{"compound": "Si3N4", "system": "recoiling N atom, β-Si3N4 structure, on a threefold axis, bonded to 3 Si, 182-atom cell at 0 K, kicked along [-0.01 0.26 -0.26 -1], 64° from pointing at a bonded neighbour, on a line that passes 1.5 Å from the N atom 2.4 Å ahead, one trajectory after a recoil of 17.2 eV", "method": "r2SCAN molecular dynamics", "distance of the struck atom from its site (at 27.96 fs) [Å]": 2.33, "distance of the struck atom from its site (at 40.49 fs) [Å]": 2.69, "distance of the struck atom from its site (at 60.24 fs) [Å]": 2.76, "distance of the struck atom from its site (at 86.89 fs) [Å]": 2.73, "distance of the struck atom from its site (at 132.51 fs) [Å]": 2.80, "distance of the struck atom from its site (at 195.66 fs) [Å]": 3.01}
{"compound": "clean W(110) surface", "system": "Cl atom (bonded to 3 W of the surface; one of 2 alike) of reacted SiH2Cl2 (split into SiH2 (on W) and 2 × Cl (on W)), coverage 0.88 per nm²", "method": "RPBE ΔSCF on r2SCAN+rVV10 geometries", "remark": "not checked against measurements; other products may be lower", "core-level Cl 2p3/2 binding-energy shift (relative to Cl bonded to Si in gaseous SiH2Cl2, after adding the adsorbate-free surface's work function) [eV]": -2.00}
{"compound": "elementary step cyclo[C(CH3)(SiCl)CHCHCHCH]* → C5H4Me* + SiCl* on the silicon-terminated PtSi(011) surface (cell with b < a < c)", "method": "r2SCAN+rVV10//rev-vdW-DF2", "remark": "not checked against measurements; the surface itself rearranges", "reaction energy (each species adsorbed separately) [eV]": 0.06}
{"compound": "gas-phase reaction BMe2(SiH3) → BMe2 + SiH3", "method": "a collision-limit estimate on PBE0-D3(BJ)", "remark": "not checked against measurements", "log10 of an upper bound on the high-pressure rate constant in s⁻¹ (200 °C)": -19.4, "log10 of an upper bound on the high-pressure rate constant in s⁻¹ (300 °C)": -12.9, "log10 of an upper bound on the high-pressure rate constant in s⁻¹ (400 °C)": -8.4}
{"compound": "wurtzite AlN", "space_group": "P63mc, hexagonal", "system": "complex formed by an Al vacancy defect and interstitial H, in its lowest form at each charge", "method": "r²SCAN", "remark": "not checked against measurements", "lowest principal value of the elastic dipole (positive if it expands the crystal) (charge -2, Fermi level at the valence band top) [eV]": -7.7, "middle principal value of the elastic dipole (positive if it expands the crystal) (charge -2, Fermi level at the valence band top) [eV]": 12.8, "highest principal value of the elastic dipole (positive if it expands the crystal) (charge -2, Fermi level at the valence band top) [eV]": 14.2}
{"compound": "γ-ZrH", "system": "r2SCAN structure", "method": "r2SCAN + Boltzmann transport with a constant mean free path", "remark": "not checked against measurements", "transverse orbital magnetoresistance Δρ/ρ (averaged over three axes, with field times mean free path at 100 T nm) [%]": 1.1, "transverse orbital magnetoresistance Δρ/ρ (averaged over three axes, with field times mean free path at 1000 T nm) [%]": 38, "longitudinal orbital magnetoresistance Δρ/ρ (averaged over three axes, with field times mean free path at 100 T nm) [%]": 0.20, "longitudinal orbital magnetoresistance Δρ/ρ (averaged over three axes, with field times mean free path at 1000 T nm) [%]": 5.6}
{"compound": "gaseous Si2H6", "system": "name: disilane", "method": "ωB97X-D3(BJ)", "Hirshfeld charge on the central Si atom [e]": 0.20, "Hirshfeld charge on each lone H on the central Si [e]": -0.07, "Hirshfeld charge on the silyl ligand [e]": 0.00}
{"compound": "amorphous InGaZnO_x (In/Ga/Zn molar ratio 1/3/2)", "system": "O atom (bonded to 2 Ga and 1 Zn; 2.33 Å from the defect) at interstitial H (charge -1; as H on metal; nearest metals Ga at 1.5 Å, Zn at 2.6 Å, Ga at 3.0 Å, Ga at 3.0 Å and Ga at 3.1 Å)", "method": "HSE06 on r2SCAN geometries", "remark": "such values missed their lab check; a learned potential made the glass; usually not the lowest form at this charge", "quadrupole coupling C_Q of ¹⁷O [MHz]": 6.16}
{"compound": "zinc-blende InAs", "space_group": "F-43m, cubic", "system": "B replacing As, charge -2", "method": "r²SCAN", "displacement of B from the lattice site [Å]": 0.01}
{"compound": "hydroxylated (0001) surface of α-Al2O3 at a bridging OH coverage of 15.3 nm⁻²", "system": "band of the O-H stretch of hydrogen-bonded OH bonded to two Al (2 modes per cell) at the reacting site before the step O-H* + Hf(MeCp)2Me(OMe) → O-Hf(MeCp)2(OMe)* + CH4, 1.4 nm² cell", "method": "GGA-PBEsol", "remark": "not checked against measurements; rough, from few k-points", "infrared intensity (per cell, summed over both in-plane directions) [km/mol]": 1400}
{"compound": "amorphous InGaZnO_x (In/Ga/Zn molar ratio 1/2/1)", "system": "O atom (bonded to 1 In, 1 Ga and 2 Zn at 1.82 to 2.37 Å), defect-free, quenched sample 3", "method": "r²SCAN", "remark": "such values missed their lab check; a learned potential made the glass", "quadrupole coupling C_Q of ¹⁷O [MHz]": 3.61, "field-gradient asymmetry η": 0.53}
{"compound": "gas-phase dissociative ionization e⁻ + InMe(nPr) → InMe + nPr⁺ (rearranged) + 2 e⁻", "method": "r2SCAN-D4//ωB97X-D3(BJ)", "remark": "not checked against measurements", "thermochemical threshold energy at 0 K [eV]": 8.13}
{"compound": "amorphous SiO2 with 4.1 OH/nm²", "system": "reaction [C2H3O2]* + HfCpCl3 → Cl* + [C2H3O2]Hf(C5H5)Cl2 (HfCpCl3 = trichloro(cyclopentadienyl)hafnium) at a full inhibitor layer of acetic acid (bound by AcOH + OH* → C2H3O2* + H2O; 3.4 per nm²), 1.45 nm² cell", "method": "r2SCAN+rVV10", "remark": "not checked against measurements; an unconfirmed saddle; one patch of a glass that a learned potential made; the slab has a lower form", "transition-state energy (relative to the separated reactants) [eV]": 0.16, "activation barrier (from the adsorbed state) [eV]": 1.08}
{"compound": "amorphous InGaZnO4 of low density (5.24 g/cm³)", "system": "O atom (bonded to 2 In and 2 Zn; 2.89 Å from the defect) at interstitial H (charge -1; as H on metal; nearest metals Zn at 1.8 Å, In at 1.9 Å, Zn at 2.7 Å, Ga at 2.7 Å and In at 2.8 Å)", "method": "r²SCAN", "remark": "not checked against measurements; a learned potential made the glass; usually not the lowest form at this charge; includes a lasting rearrangement of the glass; without the cell's charged background, about 0.2 eV higher per unit of positive charge; with the core hole its sign may differ", "initial-state O 1s binding-energy shift (relative to its element's mean in the defect-free film) [eV]": 0.26, "initial-state O 1s binding-energy shift (relative to the same atom without the defect) [eV]": -0.07}
{"compound": "amorphous In-Zn-O with In:Zn = 1:5", "system": "In atom (neighbours O at 2.08, 2.17, 2.18, 2.23, 2.26 and 2.31 Å; nearest metal Zn at 2.85 Å; 4.32 Å from the defect) at an O vacancy (charge +1; the missing O was bonded to 2 In and 2 Zn; nearest metals Zn at 2.0 Å, In at 2.3 Å, Zn at 2.5 Å, In at 2.9 Å and Zn at 3.3 Å)", "method": "HSE06 on r2SCAN geometries", "remark": "not checked against measurements; a learned potential made the glass; it may ionize in a larger cell; this method's Ga and In couplings were 30 to 70% too small in two measured radicals; the isotropic part lacks core polarization; this form is never the stable one in HSE06", "isotropic ¹¹⁵In hyperfine coupling [MHz]": 197, "principal ¹¹⁵In hyperfine value (smallest in size) [MHz]": 196, "principal ¹¹⁵In hyperfine value (middle in size) [MHz]": 196, "principal ¹¹⁵In hyperfine value (largest in size) [MHz]": 201}
{"compound": "LiCa2Si3", "space_group": "Pnnm, orthorhombic", "system": "r2SCAN structure, axes c < a < b", "method": "r²SCAN", "mean Fermi velocity [×10⁵ m/s]": 5.64}
{"compound": "gaseous Ta(NEt)H3", "system": "name: (ethylimido)trihydridotantalum", "method": "ωB97X-D3(BJ)", "Ta-N distance [Å]": 1.737, "Ta-H distance (center to ligand) [Å]": 1.794, "H-Ta-H angle [degrees]": 115, "H-Ta-N angle [degrees]": 103}
{"compound": "gas-phase reaction ZnH(NEtMe) → ZnH(NHMe) + C2H4", "method": "transition-state theory on ωB97M-V//PBE0-D3(BJ)", "remark": "not checked against measurements", "log10 of the high-pressure rate constant in s⁻¹ (200 °C)": -16.8, "log10 of the high-pressure rate constant in s⁻¹ (300 °C)": -11.5, "log10 of the high-pressure rate constant in s⁻¹ (400 °C)": -7.8}
{"compound": "Langmuir–Hinshelwood reaction AlH3* + Ti(N(CH3)2)2Cl2* → AlH3Cl* + Ti(N(CH3)2)2Cl* on the Al-terminated (110) facet of γ-phase TiAl", "method": "harmonic transition-state theory on rev-vdW-DF2", "remark": "this method missed its lab check on barriers; further bonds break past the saddle", "log10 of the forward rate constant in s⁻¹ (200 °C, per site at unit coverages)": 2.7, "log10 of the forward rate constant in s⁻¹ (300 °C, per site at unit coverages)": 4.5, "log10 of the forward rate constant in s⁻¹ (400 °C, per site at unit coverages)": 5.7}
{"compound": "the reaction Al(acac)(CH3)2* → Al(CH3)2* + acac* on Al/Ir-terminated IrAl(110)", "system": "acac: acetylacetonate", "method": "harmonic transition-state theory on rev-vdW-DF2", "remark": "this method missed its lab check on barriers; a bond is so stretched that an adsorbate may be little more than its pieces; the saddle has no imaginary mode on a rigid slab; the barrier may be far too high, as the path may not begin at the reactant's lowest pose; DFT didn't follow the whole path", "log10 of the forward rate constant in s⁻¹ (200 °C)": 1.2, "log10 of the forward rate constant in s⁻¹ (300 °C)": 3.6, "log10 of the forward rate constant in s⁻¹ (400 °C)": 5.2}
{"compound": "InSb", "space_group": "F-43m", "system": "slip by 1/6[11-2] on (111), in the glide set, under 2% compressive biaxial strain in the plane", "method": "r²SCAN", "slip vector length [Å]": 2.623}
{"compound": "CH3CH2I* on CH3-precovered Ru(0001), 5.9 CH3 nm⁻²", "system": "1.02 nm² cell", "method": "r2SCAN+rVV10//rev-vdW-DF2", "remark": "the same calculation in rev-vdW-DF2 missed its lab check on clean surfaces", "adsorption energy (negative if bound) [eV]": -0.88, "change in adsorption energy from the clean surface (positive if weaker) [eV]": 0.76}
{"compound": "amorphous Ga-Zn-O with Ga:Zn = 1:2", "system": "O atom (of those within 4 Å) whose 1s level changes most at interstitial H (charge -1)", "method": "HSE06 on r2SCAN geometries", "remark": "such values missed their lab check; a learned potential made the glass; some sites include a lasting rearrangement of the glass; most sites probably have a lower form", "size of the quadrupole coupling C_Q of ¹⁷O (mean over 8 sites) [MHz]": 4.60, "size of the quadrupole coupling C_Q of ¹⁷O (lowest of 8 sites) [MHz]": 1.43, "size of the quadrupole coupling C_Q of ¹⁷O (highest of 8 sites) [MHz]": 6.52, "scatter (1σ) of the size of the quadrupole coupling C_Q of ¹⁷O (over 8 sites) [MHz]": 2.00}
{"compound": "Al3Y", "space_group": "P63/mmc, hexagonal", "system": "migration of a lattice Y atom into a neighboring V_Y site, 4.29 Å jump with fractional vector 0.33, 0.67, 0.5", "method": "RPBE + a wind-force scattering model", "remark": "the same calculation in r2SCAN missed its lab check; may depend on the cell's size; its sign is often wrong in transition metals", "electron-wind coefficient K, the wind's effective charge times the resistivity (negative if pushed along the electron flow) (current along the jump) [μΩ cm]": -274}